Within r2SCAN+rVV10, ScAg3GaBi3 (P4mm) is found to have a ρ_calc of 9.53 g/cm³, an energy relative to the most stable decomposition products of 69 meV/atom, a cohesive energy (E_coh) of 3.21 eV atom⁻¹ and a total DOS at the Fermi energy of 0.36 per eV per atom.
Within r2SCAN+rVV10, Ga2ORuS2 (Pc, no. 7) is found to have a ρ_calc of 5.29 g/cm³, an energy relative to the most stable decomposition products of 173 meV/atom and a cohesive energy (E_coh) of 4.54 eV atom⁻¹.
Within r2SCAN meta-GGA, AlB12La4Mn3Si4 (C222, no. 21) is found to have a ρ_calc of 5.02 g/cm³, an energy relative to the most stable decomposition products of 23 meV/atom, a cohesive energy (E_coh) of 5.68 eV atom⁻¹ and a total DOS at the Fermi energy of 0.26 per eV per atom.
Within r2SCAN+rVV10, Hg3Cd2Te5 (R3m) is found to have a ρ_calc of 7.01 g/cm³, an energy relative to the most stable decomposition products of 2 meV/atom, a cohesive energy (E_coh) of 2.04 eV atom⁻¹ and a total DOS at the Fermi energy of 0.00 per eV per atom.
Within r2SCAN meta-GGA, Co3Ni3Cu (P6/mmm) is found to have a ρ_calc of 8.88 g/cm³, an energy relative to the most stable decomposition products of 199 meV/atom, a cohesive energy (E_coh) of 4.40 eV atom⁻¹ and a total DOS at the Fermi energy of 0.93 per eV per atom.
Within r2SCAN+rVV10, GaO6Sb3 (P-1, no. 2) is found to have a ρ_calc of 5.32 g/cm³, an energy relative to the most stable decomposition products of 111 meV/atom and a cohesive energy (E_coh) of 4.36 eV atom⁻¹.
Within r2SCAN meta-GGA, SrCaFe3RuSi4 (P4/nmm) is found to have a ρ_calc of 4.95 g/cm³, an energy relative to the most stable decomposition products of 80 meV/atom, a cohesive energy (E_coh) of 4.68 eV atom⁻¹ and a total DOS at the Fermi energy of 0.38 per eV per atom.
Within r2SCAN meta-GGA, FeLa3Tl (P63/mmc, no. 194) is found to have a ρ_calc of 7.73 g/cm³, an energy relative to the most stable decomposition products of 113 meV/atom, a cohesive energy (E_coh) of 3.85 eV atom⁻¹ and a total DOS at the Fermi energy of 0.58 per eV per atom.
Within r2SCAN meta-GGA, AgBaTa (P-3m1, no. 164) is found to have a ρ_calc of 7.05 g/cm³, an energy relative to the most stable decomposition products of 75 meV/atom, a cohesive energy (E_coh) of 4.39 eV atom⁻¹ and a total DOS at the Fermi energy of 0.80 per eV per atom.
MnNi2V5 (P-4m2, no. 115) was studied in r2SCAN meta-GGA, where its ρ_calc equals 7.14 g/cm³, its energy relative to the most stable decomposition products equals 22 meV/atom, its cohesive energy (E_coh) equals 4.66 eV atom⁻¹ and its total DOS at the Fermi energy equals 0.96 per eV per atom.
CaPd2O2(SeO4) (Pnma) was studied in r2SCAN meta-GGA, where its ρ_calc equals 4.92 g/cm³, its energy relative to the most stable decomposition products equals 226 meV/atom and its cohesive energy (E_coh) equals 4.08 eV atom⁻¹.
MnNiP (P-62m, no. 189) was studied in r2SCAN meta-GGA, where its ρ_calc equals 6.79 g/cm³, its energy relative to the most stable decomposition products equals -55 meV/atom, its cohesive energy (E_coh) equals 4.39 eV atom⁻¹ and its total DOS at the Fermi energy equals 0.26 per eV per atom.
Within r2SCAN+rVV10, S5Te2 (P2/c, no. 13) is found to have a ρ_calc of 3.48 g/cm³, an energy relative to the most stable decomposition products of 50 meV/atom and a cohesive energy (E_coh) of 2.86 eV atom⁻¹.
Within r2SCAN+rVV10, NO4RuW (P-1, no. 2) is found to have a ρ_calc of 7.40 g/cm³, an energy relative to the most stable decomposition products of 120 meV/atom and a cohesive energy (E_coh) of 5.95 eV atom⁻¹.
Within r2SCAN meta-GGA, Sc2NbO5 (Pmmn) is found to have a ρ_calc of 4.88 g/cm³, an energy relative to the most stable decomposition products of 210 meV/atom and a cohesive energy (E_coh) of 6.86 eV atom⁻¹.
Within r2SCAN meta-GGA, AuF6Y (P4/ncc, no. 130) is found to have a ρ_calc of 6.12 g/cm³, an energy relative to the most stable decomposition products of 18 meV/atom and a cohesive energy (E_coh) of 4.42 eV atom⁻¹.
Ru3V (Pm-3m, no. 221) was studied in r2SCAN meta-GGA, where its ρ_calc equals 10.93 g/cm³, its energy relative to the most stable decomposition products equals 104 meV/atom, its cohesive energy (E_coh) equals 5.98 eV atom⁻¹ and its total DOS at the Fermi energy equals 1.08 per eV per atom.
Within r2SCAN+rVV10, AsAuC (Pm, no. 6) is found to have a ρ_calc of 9.58 g/cm³, an energy relative to the most stable decomposition products of 45 meV/atom, a cohesive energy (E_coh) of 4.83 eV atom⁻¹ and a total DOS at the Fermi energy of 0.15 per eV per atom.
Within r2SCAN meta-GGA, YGaMoO6 (P21/c) is found to have a ρ_calc of 5.20 g/cm³, an energy relative to the most stable decomposition products of 19 meV/atom and a cohesive energy (E_coh) of 5.95 eV atom⁻¹.
AlIrMn2 (P1, no. 1) was studied in r2SCAN meta-GGA, where its ρ_calc equals 9.36 g/cm³, its energy relative to the most stable decomposition products equals 36 meV/atom, its cohesive energy (E_coh) equals 4.81 eV atom⁻¹ and its total DOS at the Fermi energy equals 0.48 per eV per atom.
Bi2Se6Te (C2, no. 5) was studied in r2SCAN+rVV10, where its ρ_calc equals 6.66 g/cm³, its energy relative to the most stable decomposition products equals 11 meV/atom, its cohesive energy (E_coh) equals 2.88 eV atom⁻¹ and its total DOS at the Fermi energy equals 0.04 per eV per atom.
Bi3Lu2 (P4/nmm, no. 129) was studied in r2SCAN+rVV10, where its ρ_calc equals 11.12 g/cm³, its cohesive energy (E_coh) equals 3.98 eV atom⁻¹ and its total DOS at the Fermi energy equals 0.539 per eV per atom.
NTiY (P4/nmm, no. 129) was studied in r2SCAN meta-GGA, where its ρ_calc equals 5.17 g/cm³, its energy relative to the most stable decomposition products equals 109 meV/atom, its cohesive energy (E_coh) equals 5.80 eV atom⁻¹ and its total DOS at the Fermi energy equals 0.72 per eV per atom.
HfSe (P-6m2, no. 187) was studied in r2SCAN meta-GGA, where its ρ_calc equals 11.06 g/cm³, its cohesive energy (E_coh) equals 5.78 eV atom⁻¹ and its total DOS at the Fermi energy equals 0.063 per eV per atom.